{"formula": "tetragonal Sr6Ni2O9", "sg": "I4/m", "xc": "r²SCAN", "volume [Å³ per atom]": 15.2}
{"formula": "rhombohedral PaCI", "sg": "R-3m", "xc": "r²SCAN+rVV10", "volume [Å³ per atom]": 24.7}
{"formula": "orthorhombic BiCoSe2S", "sg": "Pnma", "xc": "r²SCAN+rVV10", "volume [Å³ per atom]": 20.9}
{"formula": "monoclinic TlAuBr4", "sg": "P2_1/c", "xc": "r²SCAN+rVV10", "volume [Å³ per atom]": 31.1}
{"formula": "Fe2Nb2O7", "sg": "Imm2", "xc": "r²SCAN+U", "volume [Å³ per atom]": 13.1}
{"formula": "orthorhombic BaCaAuCl2F3", "sg": "Cmme", "xc": "r²SCAN", "volume [Å³ per atom]": 20.7}
{"formula": "orthorhombic LiMg3Pt2As", "sg": "Cmme", "xc": "r²SCAN", "volume [Å³ per atom]": 17.5}
{"formula": "trigonal Rh2Pt5B", "sg": "P3m1", "xc": "r²SCAN", "volume [Å³ per atom]": 13.9}